First-principles data

According to r²SCAN+rVV10, the reaction O-H* + Ir(acac)3 → O-Ir(acac)2* + Hacac (Ir(acac)3 = tris(acetylacetonato)iridium) at a full inhibitor layer of (dimethylamino)trimethylsilane (bound by SiMe3(NMe2) + H* → SiC3H9* + C2H7N; 2.8 per nm²) on amorphous SiO2 with 4.1 OH per nm² (1.45 nm² cell) (remark: not checked against measurements; from a constrained structure, not a true saddle; one patch of a glass that a learned potential made; the slab has a lower form) has an apparent activation energy relative to the separated reactants of 3.80 eV.

At the DFT-r2SCAN level, a Ga atom (bonded to 5 O; to 4 O without the defect; 3.53 Å from the defect) at an O vacancy holding two H (charge 0; as two H on metals; the missing O was bonded to 3 Ga; nearest metals Ga at 1.6 Å, Ga at 2.0 Å, Ga at 2.1 Å, Ga at 3.5 Å and Ga at 3.5 Å) in a-Ga-Zn-O (cation ratio Ga:Zn = 5:1) (remark: not checked against measurements; a learned potential made the glass; with the core hole its sign may differ) shows an initial-state Ga 1s core-level shift (CLS) from the mean Ga binding energy in the defect-free film of 0.42 eV and an initial-state ΔBE(Ga 1s) vs. the same atom without the defect of 0.08 eV.

According to rev-vdW-DF2, As substituting for Se in free-standing monolayer 2H-WSe₂ (remark: depends on the cell's size; a carrier spreads over the cell; a lower bound, as the guest's own compounds aren't counted; not checked against measurements) has an E_form (neutral, W-rich, solid As reservoir) of 0.88 eV and an E_form (neutral, Se-rich, solid As reservoir) of 1.62 eV.

According to DFT-PBEsol, monoclinic (P21/c) HfO2 with Al on 18.8% of the cation sites and compensating vacancies on 4.69% of the O sites (stress-free, one quasi-random Hf26Al6O61 cell) (remark: not checked against measurements) has a smallest of the three pseudocubic lattice parameters of 5.065 Å, an intermediate pseudo-cubic cell parameter of 5.083 Å and a longest pseudocubic axis of 5.241 Å.

At the DFT-r2SCAN level, an extra Li atom in phosphosilicate glass with one P to eight Si (charge +1, mean over cells) (remark: the glass is a bond-switching model) shows a Bader charge of Li at the migration saddle point of 0.92 e, a N↑ − N↓ at the saddle point of migration of 0 Bohr magnetons, a d_NN(Li) at the migration transition state of 1.90 Å and a network deformation energy of the glass in the activated state of the diffusion hop of 0.63 eV.

At the DFT (LDA) level, Pca2₁ HfO₂ with Zr on 25% of cation sites, the dopants filling neighbouring cation planes one after another along a (σ = 0, Hf₂₄Zr₈O₆₄ cell, lowest unconstrained +P → −P path found for 32 f.u.) (remark: not checked against measurements) shows a barrier height for polarization switching of 56.1 meV per formula unit.

According to r²SCAN ΔSCF on r²SCAN+rVV10 geometries, a surface Ti atom (bonded to 3 O, and to 2 F of the adsorbate; 1.0 Å above the adsorbate-free surface's top heavy atom) beside reacted SF6 (split into F4S (with no bond to the surface) and 2 × F (on Ti)) on TiN(111), with a full layer of O in the places of the next N, and H on one O in three (coverage 1.08 per nm²) (remark: its lab check passed, but had no case like this; an idealized termination; other products may be lower) has a Ti 2p3/2 BE shift from the substrate signal of 1.76 eV, a Ti 2p3/2 BE shift from the substrate line (initial-state part only) of 1.74 eV and a screening component of the substrate-referenced titanium 2p3/2 binding-energy shift of 0.02 eV.

At the ωB97X-D3(BJ) level, gaseous NHCl (name: chlorohydridonitrogen) shows a N Hirshfeld charge of -0.16 e, a H Hirshfeld charge of 0.13 e, a Cl Hirshfeld charge of 0.04 e, a N Hirshfeld spin population of 0.75, a H Hirshfeld spin population of 0.03 and a Cl Hirshfeld spin population of 0.22.

At the rev-vdW-DF2 level, the reaction Ti(CH3CH(CH3)O)4* → Ti(CH3CH(CH3)O)3* + CH3CH(CH3)O* on Si-terminated C54-TiSi2(111) (remark: this method missed its lab check) shows an E_TS − E_IS, with the adsorbed reactant as initial state of 1.31 eV and a transition-state energy relative to the gas-phase reactant of -0.52 eV.

At the r²SCAN on r²SCAN+rVV10 geometries level, one triplet O2 molecule in a-SiBCN containing 8 at.% H (Si₂₈B₂₄N₅₄C₈H₁₀ cell) (site of lowest insertion energy in one supercell, nearest atom of the unperturbed glass 2.66 Å from its center, tightest contact O–H 2.27 Å) (remark: not checked against measurements; the glass is a bond-switching model; the search can miss sites where the gas takes an electron or reacts; another electronic state may be lower; a lower site may be missing) shows a solution energy (relative to the free gas, negative if bound) of -0.13 eV.

According to transition-state theory on rev-vdW-DF2//r²SCAN+rVV10, the reaction [C2H3O2]* + Hf(MeCp)2Me(OMe) → Me* + [C2H3O2]Hf(MeCp)2(OMe)* (Hf(MeCp)2Me(OMe) = methoxo(methyl)bis(methylcyclopentadienyl)hafnium) at a full inhibitor layer of acetic acid (bound by AcOH → C2H3O2* + ½ H2; 7.6 per nm²), less one molecule per cell, on bare Ru(0001) (1.57 nm² cell, gas at 10 Pa) (remark: not checked against measurements; a higher saddle may lie on the way; an unconfirmed saddle; with estimated vibrations) has a base-10 logarithm of the per-site net rate in s⁻¹ at 150 °C, assuming no competing reactions of -28.3, a base-10 logarithm of the per-site net rate in s⁻¹ at 250 °C, assuming no competing reactions of -23.7 and a base-10 logarithm of the per-site net rate in s⁻¹ at 350 °C, assuming no competing reactions of -20.6.

At the rev-vdW-DF2 on r²SCAN+rVV10 geometries level, one Y atom on free-standing pristine monolayer 1T-SnS2 (remark: not checked against measurements; a lower path may be missing; a trap on the path costs more to leave) shows a penetration barrier through the sheet from the landing site of 1.80 eV.

At the ωB97M-V//ωB97X-D3(BJ) level, the gas-phase dissociative electron attachment e⁻ + ReO2Me → Re(O)Me + O⁻ (remark: not checked against measurements) shows a thermochemical threshold E_th(0 K) of 5.22 eV.

According to HSE06 ΔSCF on r²SCAN geometries, O on N's site next to O on N's site in wurtzite AlN [P63mc] (charge -2, atom: Al with 1 O at 1.72 Å, 2 N at 1.90 to 1.91 Å and 1 Al at 2.53 Å, 1.7 Å from the defect) (remark: such values missed their lab check, which had only other elements) has a binding-energy shift of the Al 2p photoemission peak from its position in the defect-free material of -2.36 eV.

According to DFT-r2SCAN, a Zn atom (bonded to 4 O; to 5 O without the defect; 3.92 Å from the defect) at interstitial H (charge -1; as a hydroxyl; nearest metals Ga at 2.3 Å, Zn at 2.5 Å, Zn at 2.6 Å, In at 3.0 Å and Zn at 3.1 Å) in amorphous phase of InGaZnO₄ (3 K/ps quench) (remark: such values missed their lab check; a learned potential made the glass; it may ionize in a larger cell; metals trap two of the electrons, and in HSE06 such forms are almost never as stable as charge +1) has a C_Q(⁶⁷Zn) of -25.9 MHz and an EFG tensor asymmetry of 0.56.

According to scalar-relativistic MP2, a pair of neutral Rh and Ag atoms in vacuum (zero of energy at infinitely separated atoms, lowest electronic state obtained) (remark: not checked against measurements) has an interatomic potential at 1 Å of 214.5 eV, an interatomic potential at 1.1 Å of 137.6 eV, an interatomic potential at 1.2 Å of 88.64 eV, an interatomic potential at 1.3 Å of 57.23 eV, an interatomic potential at 1.4 Å of 35.59 eV and an interatomic potential at 1.5 Å of 22.16 eV.

At the r²SCAN-D4//PBE0-D3(BJ) level, the gas-phase reaction AuMe3(PH3) → AuMe3 + PH3 (remark: this method missed its lab check) shows a BDE_298 of 119.9 kJ mol⁻¹.

At the LDA on r²SCAN+rVV10 geometries level, a vacuum-separated ZrO₂ (100) slab containing 8 cation planes and constructed from the tetragonal structure (space group P42/nmc) (H₂O adsorbed on both surfaces at 4 per 37 Å² each, indexed to lattice parameters 3.6, 3.6 and 5.2 Å) (remark: the same calculation in r2SCAN+rVV10 missed its lab check; rough, as the bare film leaves this phase) shows an average adsorption energy E_ads per H₂O molecule, referenced to the clean slab (negative if favourable) of -1.378 eV.

According to LAK on r²SCAN geometries, an O atom (bonded to 1 Ga and 2 Zn; 3.48 Å from the defect) at an O vacancy (charge +2; the missing O was bonded to 1 Ga and 3 Zn; nearest metals Zn at 2.1 Å, Ga at 2.3 Å, Zn at 2.5 Å, Zn at 2.6 Å and Zn at 3.1 Å) in amorphous In-Ga-Zn oxide (In:Ga:Zn = 1:3:6) (remark: such values missed their lab check; a learned potential made the glass; includes a lasting rearrangement of the glass) has a nuclear quadrupole coupling constant C_Q of ¹⁷O of 5.08 MHz.

According to DFT-PBEsol, the Σ37 (743)[-111] symmetric tilt grain boundary in bcc Nb (remark: the same calculation in r2SCAN missed its lab check; may depend on the cell's size) has a grain-boundary energy, γ_GB of 0.752 J m-2.

According to r²SCAN ΔSCF on HSE06 geometries, an O atom (bonded to 2 Al at 1.69 to 1.72 Å with an angle of 130°; 0.9 Å into the amorphous Al2O3 from the interface) in a stack of Al2O3 on Ge(001) (remark: atoms' shifts narrowly missed their lab check; one small model of the interface) has an O 1s binding energy shift relative to the average inside the amorphous Al₂O₃ of -1.80 eV.

At the DFT-PBEsol level, interstitial Cl in cubic BAs [F-43m] (in the lowest form on its migration path) (remark: not checked against measurements) shows a lowest principal value of the force dipole tensor at defect charge q = +1, Fermi level at the top of the valence band (positive when it dilates the crystal) of 8.1 eV, a P_2 (principal elastic dipole components ordered P_1 ≤ P_2 ≤ P_3, positive = expansive), q = +1, E_F = E_VBM of 11.5 eV and a maximum principal elastic dipole, charge +1, E_F − E_VBM = 0 (positive for expansion) of 41.2 eV.

At the ωB97M-V/SMD//B3LYP-D4 level, the intermediate in the aqueous cleavage of the Si-O bond of Si(NHSiH3)2(OH)-OSiH3 (a cluster model of silicon oxynitride) by F⁻ (3 further explicit waters, etchant at 1 mol/L, associative path; at this point: adduct) shows a Wiberg bond order (WBO) of the silicon–oxygen bond to the leaving group of 0.51, an IAO atomic charge at the Si centre of 1.81 e, an IAO partial charge of the leaving oxygen atom of -1.02 e and a Wiberg index of the Si–F bond just formed of 0.43.

At the rev-vdW-DF2 level, the decomposition of surface-bound IrF₂ to surface-bound IrF and fluorine adatom on Ir(211) (remark: this method puts whole depositions too far uphill) shows a ΔE of reaction with adsorbates at infinite separation of -0.81 eV.

At the DFT-PBEsol level, cation-codoped polar orthorhombic ZrO₂ containing La (3.12% of cation sites) and Nb (3.12% of cation sites) (zero stress, single Zr₃₀LaNbO₆₄ SQS cell, homogeneous polarization switching with polar and spacer layers interchanged) (remark: not checked against measurements) shows an E_reversed − E_initial (dopants fixed in place) of 0.3 meV per formula unit and a ferroelectric polarization P_s along c, half of the total reversal 2P_s of 53.3 μC/cm2.

At the HISS level, oxygen vacancy (V_O) in the vicinity of the Al₂O₃/GaN(0001) interface (GaN(0001)/a-Al₂O₃, Ga face, interface 1, 4.8 Å into a-Al₂O₃, site coordinated by 3 Al) (remark: one site in one model; a lower structure may be missing; the same calculation in HSE06 missed its lab check) shows an E(+2/0) − E_V, with E_V of GaN of 2.59 eV.

According to scalar-relativistic r²SCAN, an isolated pair of neutral Ne and V atoms (lowest electronic state found, relative to the separate atoms) (remark: not checked against measurements) has an interatomic potential at 0.125 Å of 11302.6 eV, an interatomic potential at 0.15 Å of 8219.0 eV, an interatomic potential at 0.2 Å of 4707.0 eV, an interatomic potential at 0.25 Å of 2931.7 eV, an interatomic potential at 0.3 Å of 1963.1 eV and an interatomic potential at 0.35 Å of 1389.4 eV.

At the ωB97M-V//ωB97X-D3(BJ) level, gaseous TiCpF (name: (cyclopentadienyl)fluorotitanium) shows a spin degeneracy of the electronic ground state of 3.

At the r²SCAN+rVV10 level, SiH₃(NiPr₂)(ads) on clean Rh(111) (not dissociated, surface concentration 1.01E14 cm-2) (remark: at best metastable, as a reacted form is lower in r2SCAN+rVV10) shows a shortest bond from adsorbate H to surface Rh of 2.24 Å, a maximum change in C–H bond length upon adsorption of 0.019 Å and a maximum change in Si–H bond length upon adsorption of -0.011 Å.

At the DFT-PBEsol level, site-exchange disorder in hexagonal pentatitanium trisilicide [P6₃/mcm, #193] (LRO parameter 0.76, ordered = 1, random = 0) shows a density of states at the Fermi level of 0.79 states/(eV atom) and an E − E_perfect per atom of 0.230 eV/atom.

At the scalar-relativistic Hartree-Fock level, a pair of neutral Mn and Tc atoms in vacuum (zero of energy at infinitely separated atoms, lowest electronic state obtained) (remark: not checked against measurements) shows an interatomic potential at 0.25 Å of 10938.5 eV, an interatomic potential at 0.3 Å of 7130.5 eV, an interatomic potential at 0.35 Å of 4765.2 eV, an interatomic potential at 0.4 Å of 3326.4 eV, an interatomic potential at 0.45 Å of 2383.6 eV and an interatomic potential at 0.5 Å of 1745.4 eV.

According to HSE06 on r²SCAN geometries, an O atom (bonded to 2 In and 2 Zn at 2.00 to 2.21 Å) in amorphous oxide with a metal composition of In:Ga:Zn = 5:1:6 (sample 3, generated by quenching, no defect introduced) (remark: such values missed their lab check; a learned potential made the glass) has a nuclear quadrupole coupling constant C_Q of ¹⁷O of 3.49 MHz.